- ordered Ba<sub>0.5</sub>Sr<sub>1.5</sub>Si (010) [Pmn2<sub>1</sub>, no. 31]: r2SCAN surface energy 0.58 J/m²
- Co<sub>2</sub>Mg<sub>3</sub> (210) [P4<sub>1</sub>32, no. 213]: r2SCAN surface energy 1.09 J/m²
- Co<sub>2</sub>HMnO<sub>6</sub> (110) [Pmn2<sub>1</sub>, no. 31]: r2SCAN surface energy 1.28 J/m²
- AlGeMn<sub>6</sub> (001) [P4/mmm, no. 123]: r2SCAN surface energy 1.68 J/m²
- Ag<sub>2</sub>Cl<sub>3</sub>Li (01-12) [P-3m1, no. 164]: r2SCAN surface energy 0.19 J/m²
- cubic Ca<sub>3</sub>N<sub>2</sub> (332): r2SCAN (remark: may be polar) surface energy 0.89 J/m²
- BaTe<sub>4</sub>Ti<sub>2</sub> (111) [P2/m, no. 10]: r2SCAN+rVV10 surface energy 0.37 J/m²
- InTiV<sub>2</sub> (100) [Fm-3m, no. 225]: r2SCAN surface energy 1.80 J/m²
- BrH<sub>4</sub>P (112) [P4/nmm, no. 129]: r2SCAN+rVV10 surface energy 0.39 J/m²
- ordered Hg<sub>0.5</sub>Zn<sub>0.5</sub>S (110) [I-42d, no. 122]: r2SCAN+rVV10 surface energy 0.52 J/m²
- Ag3CuTeS [I41md], (100) surface: r2SCAN+rVV10 surface energy 0.39 J/m²
- Bi<sub>2</sub>Cs<sub>2</sub>HgSr (021) [Pmc2<sub>1</sub>, no. 26]: r2SCAN (remark: perhaps lowered by a distortion) surface energy 0.26 J/m²
- Hf<sub>2</sub>InO<sub>8</sub>Ta (114) [I-42m, no. 121]: r2SCAN surface energy 1.23 J/m²
- MnFe2O4 [Imma], (110) surface: r2SCAN+U surface energy 0.98 J/m²
- HfSe2S [P21/m], (101) surface: r2SCAN+rVV10 surface energy 0.36 J/m²
- Hf<sub>2</sub>Ti<sub>5</sub> (10-17) [R-3m, no. 166]: PBEsol surface energy 1.94 J/m²
- Cr<sub>6</sub>Ga<sub>4</sub>Pd (001) [P4/mmm, no. 123]: PBEsol surface energy 1.25 J/m²
- Ni<sub>2</sub>P (21-31) [P-62m, no. 189], non-spin-polarized: r2SCAN surface energy 1.18 J/m²
- Au<sub>3</sub>Bi<sub>2</sub>Cs<sub>3</sub> (100) [P2<sub>1</sub>/m, no. 11]: r2SCAN (remark: perhaps lowered by a distortion) surface energy 0.16 J/m²
- chalcopyrite MgSb<sub>2</sub>Si (103): r2SCAN (remark: may be polar) surface energy 0.64 J/m²
- elpasolite Cs<sub>2</sub>EuF<sub>6</sub>Na (110): r2SCAN+rVV10 surface energy 0.47 J/m²
- Au<sub>2</sub>ScZn (111) [Fm-3m, no. 225]: r2SCAN surface energy 1.21 J/m²
- As<sub>3</sub>Sr (111) [C2/m, no. 12]: r2SCAN surface energy 0.55 J/m²
- As<sub>2</sub>Ba<sub>3</sub>CdO<sub>5</sub>Sc<sub>2</sub>Zn (102) [I-4m2, no. 119]: r2SCAN surface energy 0.86 J/m²
- AlB<sub>4</sub>Y (10-11) [P6/mmm, no. 191]: r2SCAN surface energy 1.91 J/m²
- Br<sub>2</sub>Co (010) [Pnnm, no. 58]: r2SCAN+rVV10 surface energy 0.58 J/m²
- CMo (106) [P4<sub>2</sub>mc, no. 105]: r2SCAN surface energy 3.45 J/m²
- CHf<sub>3</sub>Mn<sub>3</sub> (110) [Fd-3m, no. 227]: r2SCAN surface energy 2.33 J/m²
- WO3 [R3c], (11-20) surface: r2SCAN+rVV10 surface energy 1.29 J/m²
- Be3SiS5 [P63mc], (11-20) surface: r2SCAN (remark: perhaps lowered by a distortion) surface energy 0.19 J/m²
- Ba<sub>2</sub>SiTe<sub>4</sub> (10-1) [P2<sub>1</sub>/m, no. 11]: r2SCAN surface energy 0.20 J/m²
- ordered RuSe<sub>0.5</sub>S<sub>1.5</sub> (02-21) [R-3, no. 148]: r2SCAN+rVV10 surface energy 1.81 J/m²